First-principles data

Task: estimate the r2SCAN result for a neutral Tl interstitial in NaTl2MnCl6 (space group I4/m) (30-atom cell).
Answer: maximum host-atom displacement Δr_max 1.040 Å

Task: estimate the r2SCAN result for neutral interstitial Ar in Ag₃Al₄GaSr₂ (space group P4̄m2, tetragonal) (30-site supercell).
Answer: maximum host-atom displacement Δr_max 1.363 Å

Q: What does r2SCAN give for neutral interstitial H in CuHf₄Pd (space group P4/mmm, tetragonal) (54-site supercell)?
A: The maximum host-atom displacement Δr_max is 0.084 Å.

Q: What does r2SCAN give for a neutral vacancy on the Se sublattice (next to 3 Pb and 3 Sn) in Pb₃S₄Se₂Sn₃ (space group P3m1, trigonal) (36-site supercell) (remark: doubtful: the cells may differ in a second way, such as a distortion that only some of them made, so their differences needn't come from the stated change)?
A: The maximum host-atom displacement Δr_max is 0.547 Å.

Q: What does r2SCAN give for neutral interstitial H in Ge₆Se₃SnTe₄ (space group Cm, monoclinic) (56-site supercell)?
A: The maximum host-atom displacement Δr_max is 0.621 Å.

Q: What does r2SCAN give for neutral interstitial O in Cl₆CsMnV (space group P312, trigonal) (27-site supercell)?
A: The maximum host-atom displacement Δr_max is 0.100 Å.

Task: estimate the r2SCAN result for neutral interstitial H in Pd₅Pt (space group C2/m, monoclinic) (36-site supercell).
Answer: maximum host-atom displacement Δr_max 0.044 Å

Q: What does r2SCAN give for a neutral native Al interstitial in Al₂Ge₂Yb (space group P3̄m1, trigonal) (30-site supercell)?
A: The maximum host-atom displacement Δr_max is 0.134 Å.

Q: What does r2SCAN give for neutral interstitial Cu in Se₆TeZn₇ (space group Imm2, orthorhombic) (28-site supercell)?
A: The maximum host-atom displacement Δr_max is 0.353 Å.

Task: estimate the PBEsol result for a neutral native I interstitial in AgHg₂I₅ (space group P1, triclinic) (32-site supercell).
Answer: maximum host-atom displacement Δr_max 2.243 Å

Task: estimate the r2SCAN result for a neutral vacancy on the In sublattice (next to 1 N) in As₂GaIn₃N₂ (space group Cm, monoclinic) (48-site supercell).
Answer: maximum host-atom displacement Δr_max 0.631 Å

Task: estimate the r2SCAN result for a neutral vacancy on the Si sublattice (site 2 of 6) in C₂Ge₅Si₆Sn (space group P1, triclinic) (28-site supercell).
Answer: maximum host-atom displacement Δr_max 2.026 Å

Q: What does r2SCAN give for a neutral native In interstitial in C₂InSnY₄ (space group P6̄m2, hexagonal) (32-site supercell) (remark: doubtful: the result may have an error that comes from the set-up or the analysis)?
A: The maximum host-atom displacement Δr_max is 1.995 Å.

Q: What does PBEsol give for neutral interstitial H in Au₃BiInSn (space group R3, rhombohedral) (24-site supercell)?
A: The maximum host-atom displacement Δr_max is 0.167 Å.

Task: estimate the r2SCAN result for neutral interstitial O in AgBr₆Cs₂Lu (space group Fm3̄m, cubic) (30-site supercell).
Answer: maximum host-atom displacement Δr_max 0.806 Å

Q: What does r2SCAN give for a neutral native Al interstitial in Al₆As₅P (space group P4̄m2, tetragonal) (48-site supercell)?
A: The maximum host-atom displacement Δr_max is 0.247 Å.